formula; symmetry; system; functional; result
Si; -; complex formed by a substitutional Zn impurity and an interstitial Cr atom (Zn_{Si}–Cr_{i}), charge state 0, S = 2, approximately Cs symmetry; DD-PBE0 on HSE06 geometries; "sum of Cr atomic spin populations 3.40 electrons; sum of Si atomic spin populations 0.61 electrons; sum of Zn atomic spin populations -0.01 electrons"
orthorhombic Si2N2O; Cmc21, #36; Cr-on-Si substitution (Cr_{Si}), q = -1, S = 3/2, approximately C1 symmetry; r2SCAN on HSE06 geometries; "sum of Cr atomic spin populations 2.71 electrons; sum of N atomic spin populations 0.14 electrons; sum of O atomic spin populations 0.08 electrons; sum of Si atomic spin populations 0.07 electrons"
ordered Hf0.5Zr0.5O2; Pc, #7; Cr-on-Hf substitution (Cr_{Hf}), polar o-phase, alternating Hf and Zr (001) layers, charge state 0, total spin S = 1, near-C1 point symmetry; r2SCAN on HSE06 geometries; "sum of Cr atomic spin populations 2.02 electrons; sum of Hf atomic spin populations 0.01 electrons; sum of O atomic spin populations -0.05 electrons; sum of Zr atomic spin populations 0.02 electrons"
rutile TiO2; P42/mnm; Cr on Ti's site, charge 0, spin 1, about C2 symmetry; r2SCAN on HSE06 geometries; "sum of Cr atomic spin populations 1.97 electrons; sum of O atomic spin populations -0.09 electrons; sum of Ti atomic spin populations 0.11 electrons"